Computed values

diamond-cubic Ge in Fd-3m, Tc on Ge's site, net spin 1 μB at charge 0 and 0 μB at charge -1 | DD-r2SCAN + one-dimensional multiphonon theory with HSE06 coupling (remark: other routes probably dominate; such values missed their lab check badly, and real capture can be far faster) | hole capture cross section by direct multiphonon emission at 300 K for the defect in charge state -1 3.7e-20 cm²
α-cristobalite SiO2(101) with 4.9 single silanols per nm², reaction O-AlMe(OiPr)* + NH2 → O-AlMe(OCMe2)* + NH3 (hydrogen abstraction by a radical; following O-H* + AlMe2(OiPr) → O-AlMe(OiPr)* + CH4; the grafted Al is bonded to one O and one OH of the surface), 1.63 nm² cell | RPBE//r2SCAN+rVV10 (remark: not checked against measurements; depends by tenths of an eV on whether the radical is hydrogen-bonded; depends on whether the radical takes a hydrogen bond; other bonds change too; the saddle may be that of another motion) | back-reaction barrier from the surface-bound products 1.06 eV | overall barrier height including desorption, max(E_j − E_i) over all states i and later states j 0.77 eV
bare m-HfO2(-111) surface, S atom (bonded to H and C, and to Hf of the surface; donating an H bond to O) of intact adsorbed MeSH, coverage 0.76 per nm² | PBEsol ΔSCF on r2SCAN+rVV10 geometries (remark: not checked against measurements; at best metastable, as a reacted form is lower) | core-level S 2p3/2 binding-energy shift (relative to S bonded to H and C in gaseous MeSH) -0.85 eV
amorphous 5:1:3 indium-gallium-zinc oxide, Zn atom (bonded to 4 O; 3.48 Å from the defect) at an O vacancy holding one H (charge -1; as H on metal; the missing O was bonded to 4 In; nearest metals In at 1.8 Å, In at 1.9 Å, In at 2.1 Å, In at 2.8 Å and Ga at 3.7 Å) | LAK on r2SCAN geometries (remark: such values missed their lab check; a learned potential made the glass; it may ionize in a larger cell; metals trap two of the electrons, and in HSE06 such forms are almost never as stable as charge +1; the sign means little, as η is near 1) | ⁶⁷Zn C_Q -23.4 MHz
TiC in Fm-3m, Sb migration by the vacancy mechanism, on Ti's site, paired with a vacancy of Ti | RPBE on r2SCAN geometries (remark: not checked against measurements) | solute–vacancy binding enthalpy at 0 K (positive when the pair is bound) 1.57 eV
amorphous Ga2O3, O atom (bonded to 3 Ga; 3.71 Å from the defect) at an O vacancy holding one H (charge +1; as H on metal; the missing O was bonded to 3 Ga; nearest metals Ga at 1.8 Å, Ga at 2.1 Å, Ga at 2.4 Å, Ga at 3.2 Å and Ga at 3.5 Å) | r²SCAN (remark: not checked against measurements; a learned potential made the glass; without the cell's charged background, about 0.2 eV higher per unit of positive charge; with the core hole its sign may differ) | ΔE_B(O 1s, initial state) with respect to the pristine-film O average -0.04 eV | initial-state O 1s core-level shift (CLS) from the same atom's binding energy in the pristine structure -0.01 eV
amorphous oxide of Ga and Zn in the atomic ratio 2:1, O atom (of a hydroxyl; neighbours Ga at 1.88 Å (which has 4 O), Ga at 1.88 Å (4 O); H at 1.015 Å; 1.01 Å from the defect) at interstitial H (charge +1; as a hydroxyl; nearest metals Ga at 2.4 Å, Ga at 2.6 Å, Zn at 2.6 Å, Ga at 2.6 Å and Zn at 3.2 Å) | LAK on r2SCAN geometries (remark: such values missed their lab check; a learned potential made the glass) | C_Q (e²qQ/h) of ¹⁷O 6.39 MHz | EFG asymmetry parameter η 0.45
amorphous 1:3:2 indium-gallium-zinc oxide, Zn atom (bonded to 4 O; 3.11 Å from the defect) at an O vacancy with one H 3.9 Å away (charge -1; as H on metal; the missing O was bonded to 2 Ga and 1 Zn; the metals nearest to the vacant site are Zn at 1.2 Å, Ga at 1.8 Å, Ga at 2.2 Å, Zn at 3.1 Å and Zn at 3.6 Å) | LAK on r2SCAN geometries (remark: such values missed their lab check; a learned potential made the glass; metals trap two of the electrons, and in HSE06 such forms are almost never as stable as charge +1; includes a lasting rearrangement of the glass) | ⁶⁷Zn C_Q 28.2 MHz
product complex of the vapor-phase ligand redistribution GeCl2(CH3)2 + Al(CH3)3 → GeCl(CH3)3 + Al(CH3)2Cl, singlet | ωB97M-V//ωB97X-D3(BJ) (remark: not checked against measurements) | relative enthalpy at 298 K (vs. separated reactants) -141.4 kJ/mol
SiH3SiH2 on silicon-terminated tetragonal MoSi2(112) with a pre-existing (CH3)3CN coverage of 2.4 per nm², 1.65 nm² cell | r2SCAN+rVV10//rev-vdW-DF2 (remark: the same calculation in rev-vdW-DF2 missed its lab check on clean surfaces; the clean surface's cell may differ in width) | shift in adsorption energy vs. the clean surface (positive if weaker) 0.50 eV
EtOH adsorbed on bare WC(0001), ending in W, coverage 1.14 per nm², intact | r2SCAN+rVV10 | closest bonding distance of adsorbate O to surface W 2.25 Å | largest Δr(C–O) upon adsorption 0.025 Å
interstitial O in non-crystalline In-Ga oxide of metal ratio In:Ga = 1:5, at a site where it rests at charge 0 as a peroxide ion, with O bonded to Ga at 1.97 Å, Ga at 2.01 Å, and O bonded to Ga at 1.95 Å, In at 2.23 Å | r²SCAN (remark: a learned potential made the glass; not checked against measurements, and a related check on crystals missed; a single hole may be bound too weakly; one site in one model) | transition level ε(1−/2−) measured down from the CBM 1.45 eV | transition level ε(1−/2−) measured from the VBM 0.64 eV